1. SrAg₂Se₂ in P3̄m1, #164: DFT-HSE06 electron band mass 0.15 m₀
2. Be3Hg2ZnS6 in P3m1: DFT-r2SCAN orientationally averaged effective hole mass (harmonic average) 0.603 m₀